At the r2SCAN shifted to the HSE06 gap level, AuGdNd2O6 (space group P-1) shows a refractive index n (λ → ∞) of 2.12, an optical dielectric constant of 4.50, a real part of the complex refractive index at 589 nm of 2.18, a long-wavelength Δn of 0.237, a birefringence Δn at 589 nm of 0.279 and a ν_d of 25.

At the DFT-r2SCAN level, ErV6Sn6 (space group P6/mmm) shows a bulk modulus B of 130 GPa.

According to r2SCAN+U, Ca2BiMnO6 (space group P21/m) has a ⟨V_Bader⟩(Ca) of 11.6 Å^3, a ⟨V_Bader⟩(Bi) of 12.2 Å^3, a ⟨V_Bader⟩(Mn) of 8.3 Å^3 and a ⟨V_Bader⟩(O) of 13.5 Å^3.

According to r2SCAN+rVV10, KSb4F13 (space group I4/m) has a per-atom electron population of the occupied F(2p) states of 5.6 and a fluorine 2p band centre (filled states only, valence band top at zero) of -2.86 eV.

At the r2SCAN+rVV10 level, LiSrGdSe3 (space group C2/m) shows a m_h* at 11° from [101] of 0.42 mₑ, an effective hole mass along a direction tilted 25° from the c axis of 2.1 mₑ and a hole effective mass along b of 4.2 mₑ.

At the DFT-r2SCAN level, NaCl-type ThGe shows a ⟨V_Bader⟩(Th) of 24.9 Å^3 and a ⟨V_Bader⟩(Ge) of 31.7 Å^3.

According to DFT-r2SCAN, CaZr2Ir2 (space group I4/mmm) has a modulus of elasticity in shear of 33.5 GPa, an elastic modulus of 92.3 GPa, a transverse contraction ratio of 0.38, a mass per unit volume of 8.99 g/cm³, a K of 125 GPa and a universal elastic anisotropy index of 0.45.

According to DFT-r2SCAN, Cu3Ni (space group Pm-3m) has an average net Bader charge per Ni atom of -0.07 e and an average net Bader charge per Cu atom of 0.02 e.

According to r2SCAN+rVV10, TlIBr (space group I4/mmm) has a linear pressure coefficient of E_g of -37.8 meV/GPa, a calculated hydrostatic deformation potential of the gap (dE_g/dlnV) of 0.56 eV, a calculated volume deformation potential of the minimum direct band gap of 0.23 eV and a K of 14.9 GPa.

At the DFT-r2SCAN level, Al3Au2AgY2Ca (space group Amm2) shows a small-sphere absorption in water over the 400–700 nm range of 19 μm²/μm³ and a small-sphere absorption in water over the 700–1350 nm range of 5.5 μm²/μm³.

At the DFT-r2SCAN level, NiMo2WB3 (space group Cmcm) shows a R at λ = 450 nm of 52 %, a R at λ = 550 nm of 57 %, a R at λ = 633 nm of 58 % and a R at λ = 650 nm of 58 %.

At the r2SCAN+rVV10 level, TlKCsSb (space group Amm2) shows a per-atom electron population of the occupied Cs(5p) states of 5.9, a cesium 5p band centre (filled states only, valence band top at zero) of -9.82 eV, a per-atom electron population of the occupied K(3p) states of 6.0, a potassium 3p band centre (filled states only, valence band top at zero) of -14.88 eV, a per-atom electron population of the occupied Tl(6s) states of 1.7 and a thallium 6s band centre (filled states only, valence band top at zero) of -5.93 eV.

According to DFT-r2SCAN, CoZrMg (space group Cmcm) has a product of resistivity and electron mean free path along the least favourable axis of 42.8 ×10⁻¹⁶ Ω m².

According to DFT-r2SCAN, Sr2MgH6 (space group P-3m1) has a ⟨V_Bader⟩(Sr) of 18.1 Å^3, a ⟨V_Bader⟩(Mg) of 5.7 Å^3 and a ⟨V_Bader⟩(H) of 11.1 Å^3.

At the r2SCAN+rVV10 level, IrY6Sb2 (space group P-62m) shows a normalized volume derivative of the magnetic moment, (V/M)(dM/dV) of 0.23 and a K of 71.5 GPa.

At the r2SCAN+rVV10 shifted to the HSE06 gap level, AlSrSb2 (space group C2/c) shows a refractive index at 589 nm at 9° to the c axis of 3.78, a refractive index n along [010] at λ = 589 nm of 4.04 and a refractive index at 589 nm nearly parallel to a* of 4.62.

According to r2SCAN+rVV10, KBi(C2O4)2·5H2O (space group Fdd2) has a magnitude of C_Q(Bi) of 88.5 MHz and a highest Bi NQR frequency of 14.5 MHz.

According to r2SCAN+U, Fe2Ra2O5 (space group P4/mmm) has a volume of 15.1 Å3/atom.

According to r2SCAN + spin-orbit coupling, C7H6ClNO5 (space group P-1) has a spin-splitting energy ΔE (VB) of 0.00 meV, a valence-band spin-splitting coefficient α of 0.00 eV Å, a spin splitting Δ_CB of 0.00 meV and a k-linear conduction-band spin-splitting coefficient of 0.00 eV Å.

According to r2SCAN+rVV10, C6H10N6O4 (space group P-1) has a CBM effective mass of 6.10 mₑ.

According to DFT-r2SCAN, Ba8Ag2Al (space group Cm) has a minimum Ba–Ag interatomic distance of 3.36 angstrom and a minimum Ba–Al interatomic distance of 3.45 angstrom.

At the DFT-r2SCAN level, Al2Zn3Ba2 (space group C2/m) shows a PDOS(E_F) of barium 5d orbitals per eV per atom of Ba of 0.74, a PDOS(E_F) of zinc 3d orbitals per eV per atom of Zn of 0.011 and a PDOS(E_F) of aluminum 3p orbitals per eV per atom of Al of 0.77.

At the r2SCAN+rVV10 level, PtRb2Se2 (space group Immm) shows a Rb-site V_zz of 3.80 ×10²¹ V/m², a η_Q(Rb) of 0.76, a magnitude of C_Q(Rb) of 12.3 MHz, a highest Rb NQR frequency of 6.71 MHz, a Se-site V_zz of -23.6 ×10²¹ V/m² and a η_Q(Se) of 0.44.

At the DFT-r2SCAN level, GaLaC (space group C2/m) shows an ε_2^inter(3 eV) of 7.6 and an ε_2^inter(5 eV) of 6.6.